Computed values

- orthorhombic LaTiAsO2 (Cmcm, no. 63), (100) facet, LaTiAsO2 termination above LaTiAsO2: DFT-r2SCAN surface energy 1.00 J/m2
- orthorhombic VCr2Ga (Ama2, no. 40), (100) facet, half a layer of Cr termination above VCrGa, pattern: 1 of 2 that end so: DFT-r2SCAN surface energy 2.00 J/m2
- triclinic GaS2 (P-1, no. 2), (010) facet, S termination above S and 2 Ga: r²SCAN+rVV10 surface energy 0.15 J/m2
- monoclinic NiCr2S4 (C2/m, no. 12), (100) facet, half a layer of Ni termination above S: DFT-r2SCAN surface energy 0.86 J/m2
- rhombohedral Ba3Bi2Te2S4 (R-3m, no. 166), (0001) facet, Te termination above Bi: r²SCAN+rVV10 surface energy 0.15 J/m2
- monoclinic Y(SeO3)F (P21/m, no. 11), (001) facet, YF termination above 2 O: DFT-r2SCAN surface energy 0.77 J/m2
- orthorhombic InS (Pnnm, no. 58), (010) facet, S termination above In: DFT-r2SCAN surface energy 0.61 J/m2
- hexagonal Zr5Sn3Si (P63/mcm, no. 193), (10-10) facet, Sn termination above Zr: DFT-r2SCAN surface energy 1.48 J/m2
- V3As2 (P4/m), (110) surface, ending in half a plane of V over 2 As: DFT-r2SCAN surface energy 1.43 J/m2
- double perovskite LiBa2OsO6, (111) facet, half a layer of Li termination above BaO3: DFT-r2SCAN surface energy 0.64 J/m2
- triclinic Ba3Al4O9 (P-1, no. 2), (001) facet, AlO termination above 2 O: DFT-r2SCAN surface energy 1.01 J/m2
- tetragonal CaSiP2 (P41212, no. 92), (001) facet, 2 P termination above Ca: DFT-r2SCAN surface energy 0.75 J/m2
- BaCaGaF7 (P2/c), (010) surface, ending in half a plane of F over 2 F: DFT-r2SCAN surface energy 0.58 J/m2
- BaLa2PtO5 (P4/mbm), (100) surface, ending in La over 2 O: DFT-r2SCAN (remark: The ionisation energy lies outside the usual range, so it may be wrong) surface energy 1.42 J/m2
- monoclinic MgWO4 (P2/c, no. 13), (22-1) facet, 0.5 O (out of MgWO4) termination above MgWO3.5 (out of MgWO4) and MgWO4: DFT-r2SCAN surface energy 0.78 J/m2
- rhombohedral CrTi3S6 (R-3, no. 148), (11-26) facet, 3 S termination above CrTi3: DFT-r2SCAN surface energy 0.58 J/m2
- monoclinic FeTaO4 (P2/c, no. 13), (001) facet, 2 O termination above FeTa: r²SCAN+U surface energy 1.54 J/m2
- monoclinic Ir3Si5 (P21/c, no. 14), (10-1) facet, 4 Si termination above Ir: DFT-r2SCAN surface energy 1.63 J/m2
- tetragonal TmFe2Si2 (I4/mmm, no. 139), (103) facet, Fe termination above Si: DFT-r2SCAN surface energy 1.70 J/m2
- orthorhombic Y5ScIn6 (Immm, no. 71), (100) facet, Y5ScIn6 termination above Y5ScIn6: DFT-r2SCAN surface energy 0.93 J/m2
- hexagonal SrNiO3 (P63mc, no. 186), (11-20) facet, O termination above SrNiO: r²SCAN+U surface energy 1.02 J/m2
- orthorhombic Ba3In4Sn4 (Immm, no. 71), (121) facet, In termination above Sn: DFT-r2SCAN surface energy 0.41 J/m2
- Al2Te5 (C2/m), (10-1) surface, ending in half a plane of Te over Te and Te: r²SCAN+rVV10 surface energy 0.21 J/m2
- TmIr2 (Fd-3m), (311) surface, ending in half a plane of Ir over Tm: DFT-r2SCAN surface energy 2.18 J/m2